crystal  case  method  remark  quadrupole coupling C_Q of ¹⁷O [MHz]
amorphous InGaZnO4 (cooled at 270 K/ps)  O atom (bonded to 1 In and 3 Zn; 3.60 Å from the defect) at an O vacancy holding one H (charge -1; as H on metal; the missing O was bonded to 1 In and 2 Ga; nearest metals Ga at 1.7 Å, Ga at 1.8 Å, In at 2.5 Å, Ga at 3.4 Å and Zn at 3.4 Å)  HSE06 on r²SCAN geometries  such values missed their lab check; a learned potential made the glass; metals trap two of the electrons, and in HSE06 such forms are almost never as stable as charge +1; includes a lasting rearrangement of the glass; the sign means little, as η is near 1  -1.38